Formula  Symmetry  Case  Theory  Remark  Result  expt.
BaN₈SrV₄  P3̄1m  -  r2SCAN meta-GGA  -  mass per unit volume 4.35 g/cm3; E_hull (compound itself excluded from the hull) -34 meV atom⁻¹; E_coh per atom 5.54 eV atom⁻¹  -
EuGe₆IIn₁₁Te₃₅  P1  -  r2SCAN+rVV10  -  formation enthalpy -0.2 eV atom⁻¹  -
CaS₁₀Sc₈Si  P1  -  r2SCAN meta-GGA  -  B0 73 GPa  -
Co₁₁Mn₂Pt₇  P1̄  -  r2SCAN meta-GGA  -  magnetic moment per atom 1.6 Bohr magnetons per atom  -
AgZnAuSiTe4  I-4  -  r2SCAN meta-GGA  -  formation enthalpy -0.2 eV atom⁻¹  -
Be27PoS26  R3m  -  r2SCAN meta-GGA  -  mass per unit volume 2.64 g/cm3; E_hull (compound itself excluded from the hull) 98 meV atom⁻¹; E_coh per atom 4.44 eV atom⁻¹  -
Li₂NaO₁₂Si₄Ta  P2₁  -  r2SCAN meta-GGA  -  formation enthalpy -2.9 eV atom⁻¹  -
BaSiSe2S  Pnma  -  r2SCAN meta-GGA  -  formation enthalpy -1.4 eV atom⁻¹  -
Ir₃P₂SiZr₃  Pnma  -  r2SCAN meta-GGA  -  formation enthalpy -1.3 eV atom⁻¹  -
AlNiTi  Imma  (0 1 1)-oriented surface  r2SCAN meta-GGA  -  surface energy γ 2.3 J/m2  -
Ca₃V₂O₈ (tricalcium divanadate)  C2/m  -  r2SCAN meta-GGA  -  mass per unit volume 3.46 g/cm3; E_hull (compound itself excluded from the hull) 17 meV atom⁻¹; E_coh per atom 6.02 eV atom⁻¹  Ca3V2O8 (II, trigonal, R3c): density 3.172 g/cm³
CrHf₂Si₂V  P4̄m2  -  r2SCAN meta-GGA  -  largest local moment 2.20 μ_B; net magnetization 0.00 T; absolute value of the spin polarization at EF 0.00 %  -
BiGaHfO₈Sn  Imm2  -  r2SCAN meta-GGA  -  mass per unit volume 8.05 g/cm3; E_hull (compound itself excluded from the hull) 74 meV atom⁻¹; E_coh per atom 5.18 eV atom⁻¹  -
CuNSZr  R3̄m  -  r2SCAN meta-GGA  -  mean atomic volume 14 Å^3/atom  -
La4CuAl3O12  R-3c  -  r2SCAN meta-GGA  the magnetic order is undecided  largest local moment 1.06 μ_B; net magnetization 0.10 T; ferromagnetic stabilization energy relative to the lowest competing magnetic order 0.0 meV per magnetic atom  -
PbS₂ (lead disulfide)  I4/mcm  (2 1 3)-oriented surface  r2SCAN+rVV10  -  surface energy γ 0.5 J/m2  -